Calculated properties

- monoclinic ZrO2 in P21/c, complex of Al replacing Zr and Y replacing Zr (Al_{Zr}–Y_{Zr}), charge -1, spin 1/2, about C1 symmetry, nucleus: Zr with 7 O at 2.08 to 2.22 Å, 3.2 Å from the atom with the most spin: DD-PBE0 on HSE06 geometries (remark: this charge is never the stable one; the isotropic part lacks core polarization) ⁹¹Zr anisotropic hyperfine coupling constant b (A∥ = a + 2b) 0.21 MHz
- a rearranged form of fluorinated monoclinic HfO2(-111), with F, after adsorbing 4.6 HF per nm², 1.31 nm² cell: r2SCAN+rVV10 (remark: a rebuilt layer, which a real surface needn't reach) mean Bader charge of added H bonded to 1 O 0.67 e, r(H-O), average bond length for added H atoms bonded to 1 O 0.989 Å
- AsH3 adsorbed on chlorinated rutile TiO2(110), with 2.6 terminal Cl and 2.6 bridging Cl per nm², coverage 0.87 per nm², intact: ωB97M-V//r2SCAN+rVV10 (remark: not checked against measurements; depends on the slab's thickness) E_ad (negative values indicate attraction to the surface) -0.88 eV
- amorphous In-Ga-Zn oxide (In:Ga:Zn = 1:3:2), O atom (bonded to 1 In, 2 Ga and 1 Zn at 1.88 to 2.29 Å), defect-free, quenched sample 6: r²SCAN (remark: such values missed their lab check; a learned potential made the glass) C_Q (e²qQ/h) of ¹⁷O 2.72 MHz, η (EFG) 0.59
- Cl/Mo(100) at a coverage of 5.1 atoms/nm², recoil ejection of MoCl from the surface, MoCl kicked as a unit along the outward surface normal, shared ligands included, bound by 9 Mo-Mo and 1 Cl-Mo bonds, Mo 2.12 Å below the topmost atom, 0.79 nm² supercell, T = 0 K, one 8.187 eV recoil trajectory: r2SCAN molecular dynamics largest slab-atom displacement at the moment the ejected MoCl comes clear 0.27 Å
- gaseous FeOBr2, name: dibromooxoiron: binary-encounter-Bethe (BEB) theory on G0W0 levels//ωB97X-D3(BJ) (remark: not checked against measurements) ⟨σ_ion v⟩ for Maxwellian electrons at kT_e = 2 eV 2.9e-16 m³/s, ⟨σ_ion v⟩ for Maxwellian electrons at kT_e = 3 eV 2.6e-15 m³/s, ⟨σ_ion v⟩ for Maxwellian electrons at kT_e = 5 eV 1.8e-14 m³/s, ⟨σ_ion v⟩ for Maxwellian electrons at kT_e = 10 eV 9.1e-14 m³/s
- normal spinel MgAl2O4, Sb replacing Mg (Sb_{Mg}): DD-RSH-CAM shortest Sb–O separation, defect charge +3 1.85 Å, antimony displacement from the lattice site in the +3 charge state 0.00 Å, shortest Sb–O separation, defect charge +2 1.96 Å, antimony displacement from the lattice site in the +2 charge state 0.01 Å, shortest Sb–O separation, defect charge +1 2.07 Å, antimony displacement from the lattice site in the +1 charge state 0.01 Å
- atomic Rh adsorbed on Rh(111) precovered with 6.0 P per nm², 1.01 nm² cell: rev-vdW-DF2 (remark: the surface itself rearranges) sum of net atomic Bader charges over the adsorbate -0.01 e, work function change upon adsorption, ΔΦ -0.12 eV, largest harmonic frequency of the adsorbed species 163 cm⁻¹
- amorphous oxide of In and Zn in the atomic ratio 2:1, Zn atom (bonded to 4 O; 3.89 Å from the defect) at interstitial H (charge -1; as H on metal; nearest metals In at 1.9 Å, In at 1.9 Å, In at 2.5 Å, In at 3.1 Å and In at 3.4 Å): r²SCAN (remark: not checked against measurements; a learned potential made the glass; the structure isn't a minimum in HSE06; usually not the lowest form at this charge; includes a lasting rearrangement of the glass; without the cell's charged background, about 0.2 eV higher per unit of positive charge; with the core hole its sign may differ) initial-state Zn 1s core-level binding energy shift relative to the Zn average in the defect-free film 0.23 eV, Zn 1s BE shift (initial state only, same atom, defective minus pristine) 0.06 eV
- SiO2(101) (α-cristobalite, 4.9 single silanols/nm²), band of the rock of CH3 bonded to Si (the highest in wavenumber of 3 such; 3 modes per cell) at the reacting site before the step O-SiMe3* + SiCl4 → O-SiCl3* + SiMe3Cl (earlier: SiMe3(NMe2) binds at O-H and loses NMe2 as HNMe2), supercell cross-section 1.6 nm²: r2SCAN+rVV10 (remark: not checked against measurements) integrated IR absorption intensity per cell, polarised along the surface normal 25 km/mol
- gaseous Mg(SiH3)Cl, name: chloro(silyl)magnesium: G0W0@ωB97X-D3(BJ)//ωB97X-D3(BJ) (remark: not checked against measurements) binding energy of occupied level 2, counted from the highest, with levels of like energy grouped 11.4 eV, binding energy of occupied level 3, counted from the highest, with levels of like energy grouped 12.5 eV, binding energy of occupied level 4, counted from the highest, with levels of like energy grouped 12.6 eV, binding energy of occupied level 5, counted from the highest, with levels of like energy grouped 17.6 eV, binding energy of occupied level 6, counted from the highest, with levels of like energy grouped 23.9 eV
- bare aluminum (111) substrate, band of the rock of CH3 bonded to C (4 modes per cell) at the reacting site after the step Ru(dmbd)(CO)3 → Ru(dmbd)(CO)2* + CO* (dmbd = 2,3-dimethylbutadiene), supercell cross-section 1.1 nm²: r2SCAN+rVV10 (remark: such values missed their lab check in r2SCAN+rVV10; the product may have lower forms) intensity-weighted band centre (harmonic) 1020 cm⁻¹, harmonic frequency ω of the deuterated analog (D for H) 837 cm⁻¹
- amorphous In-Ga-Zn oxide (In:Ga:Zn = 1:1:2), Ga atom (bonded to 4 O; 3.86 Å from the defect) at an O vacancy holding two H (charge +2; as one H on metal and a hydroxyl; the missing O was bonded to 2 In and 2 Zn; nearest metals Zn at 1.9 Å, In at 2.2 Å, In at 2.5 Å, Zn at 2.6 Å and Ga at 3.3 Å): HSE06 on r2SCAN geometries (remark: such values missed their lab check; a learned potential made the glass) NQCC C_Q for Ga-71 -6.6 MHz
- Si, complex of an Al substitutional and a Si self-interstitial (Al_{Si}–Si_{i}), overall spin moment 1 μB when the defect charge is +2, 0 μB when it is +1: HSE06 (remark: it has rearranged away from the named sites) total mass-weighted distortion ΔQ (+2/+1) 0.28 amu^½ Å, maximum atomic displacement between charge states +2 and +1 0.01 Å
- amorphous InGaZnO4 slab bearing 6.9 OH per square nanometer of surface, band of the rock of CH3 bonded to N (mixed with the antisymmetric N-C stretch of CH3 bonded to N; the 4th highest in wavenumber of 4 such; one mode per cell) at the reacting site before the step O-H* + O-SiMe2(NMe2)* → (O)2SiMe2* + HNMe2 (earlier: SiMe2(NMe2)2 binds at O-H and loses NMe2 as HNMe2), supercell cross-section 1.2 nm²: r2SCAN+rVV10 (remark: one small patch, and a learned potential made the glass) share of the assigned vibration in the band 58 %
- TS3 (aqueous Ga–N cleavage by HF2⁻, Ga(OH)F(H2O)-NHGa(OH)2(H2O) cluster model of GaN), 3 further explicit waters, etchant at 1 mol/L, a path on which the metal first binds the new group; at this point: Ga-N breaks and H transfer: ωB97M-V/SMD//B3LYP-D4 bond order (Wiberg) of the Ga–N linkage to the departing fragment 0.12, central Ga atomic charge (IAO) 1.40 e, charge of the departing N atom in the intrinsic atomic orbital basis -0.99 e
- amorphous oxide of In and Zn in the atomic ratio 1:5, Zn atom (bonded to 4 O; 2.04 Å from the defect) at an O vacancy (charge 0; the missing O was bonded to 4 Zn; nearest metals Zn at 1.6 Å, Zn at 1.7 Å, Zn at 1.8 Å, Zn at 2.0 Å and Zn at 3.4 Å): r²SCAN (remark: such values missed their lab check; a learned potential made the glass) QCC C_Q for Zn-67 19.3 MHz, η (EFG) 0.78
- amorphous oxide of Ga and Zn in the atomic ratio 1:5, Zn atom (neighbours O at 1.95, 1.97, 1.99 and 2.02 Å; nearest metal Zn at 2.90 Å; 2.44 Å from the defect) at interstitial H (charge +1; as a hydroxyl; nearest metals Zn at 2.4 Å, Zn at 2.6 Å, Zn at 3.1 Å, Ga at 3.1 Å and Zn at 3.1 Å): HSE06 on r2SCAN geometries (remark: such values missed their lab check; a learned potential made the glass) QCC C_Q for Zn-67 18.2 MHz, η (EFG) 0.69
- one C atom on free-standing graphene with one N_4V_2 centre (a divacancy whose 4 rim atoms are N), in its as-landed position: r2SCAN+rVV10 harmonic frequency of the adsorbate's highest mode (frozen substrate) 925 cm⁻¹, 2nd highest guest harmonic frequency in the rigid-sheet approximation 806 cm⁻¹, 3rd highest harmonic normal-mode frequency of the guest with all host atoms frozen 374 cm⁻¹
- hydroxylated α-Al2O3(0001), with 15.3 bridging OH per nm², intact adsorbed 1,2,4-triazole, coverage 0.73 per nm²: r2SCAN on r2SCAN+rVV10 geometries vacuum level with the adsorbate relative to that of the adsorbate-free surface 0.57 eV
- Si2N2O in Cmc21, complex of Al replacing Si and a N antisite on the O site (Al_{Si}–N_{O}), charge 0, spin 1, about C1 symmetry, nucleus: Si with 4 N at 1.69 to 1.75 Å, 1.75 Å from the atom with the most spin: PBEsol on HSE06 geometries Voronoi spin population of the atom 0.001 electrons
- gaseous NbF5(NMe3), name: pentafluoro(trimethylamine)niobium: ωB97X-D3(BJ) shortest center-to-ligand Nb-F distance 1.847 Å, longest Nb(center)–F(ligand) distance 1.875 Å, R_Nb–N 2.375 Å, minimum F-Nb-F angle 88 degrees, θ_max(F–Nb–F) 165 degrees, minimum F-Nb-N angle 80 degrees
- InAl7N8 in Cm, Re replacing Al (Re_{Al}), chemically ordered alloy, 4b position with a first shell of 4 N at a mean radius of 1.90 Å, each μ fixed at its elemental-phase value: r2SCAN with HSE06 band edges (remark: not checked against measurements) formation energy with the Fermi level at midgap 5.91 eV, stable charge state q at midgap E_F 2 e
- TiSi2 in Fddd, isolated 2.98 nm thick (001) slab, cell axes a, b, c in order of increasing length, atomic layers: 14, adsorbate: ordered atomic N on the top side, areal density: 5.1 atoms/nm²: PBEsol on rescaled r2SCAN geometries (remark: not checked against measurements) [E(slab + n N) − E(slab) − (n/2) E(N2)]/n without ZPE -1.47 eV
- rutile GeO2 in P42/mnm, complex of N replacing O and N replacing O (N_{O}–N_{O}), charge +2, C1 symmetry, local vibrational mode: the only one found about its light atoms, mainly a stretch of N-N: PBEsol at r2SCAN's lattice (remark: its lab check passed, but had no case like this) ν_harm 1592 cm⁻¹
- Rh in place of one Si atom 0.6 Å below the Ni-terminated δ-Ni2Si(100) surface, axes b < a < c: r2SCAN+rVV10 on rescaled rev-vdW-DF2 geometries (remark: the same calculation in rev-vdW-DF2 missed its lab check on pure metals; the clean slab may be magnetic) substitution energy of Rh for Si relative to bulk Rh and bulk Si 2.56 eV
- amorphous oxide of Ga and Zn in the atomic ratio 2:1, Ga atom (bonded to 5 O; 2.60 Å from the defect) at interstitial H (charge +1; as a hydroxyl; nearest metals Ga at 2.3 Å, Ga at 2.4 Å, Ga at 2.6 Å, Ga at 3.3 Å and Ga at 3.3 Å): r²SCAN (remark: not checked against measurements; a learned potential made the glass; without the cell's charged background, about 0.2 eV higher per unit of positive charge; with the core hole its sign may differ) initial-state Ga 1s core-level binding energy shift relative to the Ga average in the defect-free film 0.18 eV, Ga 1s BE shift (initial state only, same atom, defective minus pristine) 0.14 eV
- the aqueous cleavage of the Si-N bond of Si(NH2)2(OH)-NHSiH3 (a cluster model of silicon nitride) by H3PO4, 2 further explicit waters, etchant at 1 mol/L, a second alternative to the lowest path found, associative path: r2SCAN-D4/SMD//B3LYP-D4 (remark: this method missed its lab check; rough, as a constrained structure stands in for a saddle; ωB97M-V's Si-N barriers are far below those from measured etch rates) maximum Gibbs energy rise from the reactants or any minimum to a later transition state at 25 °C 53.2 kJ/mol
- the aqueous oxidation of the Si-B bond of SiH2(OH)-BH3⁻ (a cluster model of boron-doped silicon) by H2O2 with NH3, 3 further explicit waters, etchant at 1 mol/L, its parts already together, an alternative to the lowest path found, multistep oxidation: DLPNO-CCSD(T)/CBS//B3LYP-D4 plus ωB97M-V/SMD solvation (remark: this method missed its lab check) maximum Gibbs energy rise from the reactants or any minimum to a later transition state at 25 °C 104.8 kJ/mol
- C adsorbed on Ru(10-11), C at its most stable site, 1.5 atoms/nm²: RPBE on rescaled rev-vdW-DF2 geometries (remark: the same calculation in rev-vdW-DF2 missed its lab check on pure metals) C adsorption energy relative to gas-phase CH4 − 2 H2 (negative = exothermic) 0.86 eV
- amorphous oxide of In and Ga in the atomic ratio 2:1, O atom (neighbours Ga at 1.81 Å (which has 4 O), In at 2.13 Å (5 O), In at 2.15 Å (7 O); 2.25 Å from the defect) at an O vacancy (charge +2; the missing O was bonded to 2 In and 2 Ga; nearest metals Ga at 2.2 Å, In at 2.6 Å, In at 2.7 Å, Ga at 2.7 Å and Ga at 3.4 Å), smeared by 1 eV, energy axis anchored to the peak position measured for ZnO: r2SCAN with half a core hole (remark: such values missed their lab check; a learned potential made the glass) X-ray absorption onset E_onset at the O K edge (0.25 Mb criterion) 531.77 eV, centre of gravity of the oxygen K-edge X-ray absorption spectrum over 528–548 eV 538.69 eV, location of the 1st of 3 maxima in the O K-edge absorption cross-section 533.7 eV, energy of the 2nd of 3 peaks in the O K-edge XANES 537.7 eV, O K-edge photoabsorption peak location (no. 3 of 3) 541.2 eV
- clean Ge(100)-p(2×2) buckled-dimer surface after addition of 4.7 Br atoms per nm², recoil ejection of Br from the surface, outermost Br atom with 1 Br-Ge bond to the surface, 3.774 eV recoil along the outward surface normal, 1.28 nm² cell, 0 K, single trajectory: r2SCAN molecular dynamics kinetic energy of the bromine atom's motion normal to the surface at 17.5 fs into the trajectory 3.03 eV, kinetic energy of the bromine atom's motion normal to the surface at 39.27 fs into the trajectory 1.97 eV, kinetic energy of the bromine atom's motion normal to the surface at 66.81 fs into the trajectory 1.16 eV, kinetic energy of the bromine atom's motion normal to the surface at 101.7 fs into the trajectory 0.72 eV, kinetic energy of the bromine atom's motion normal to the surface at 137.7 fs into the trajectory 0.54 eV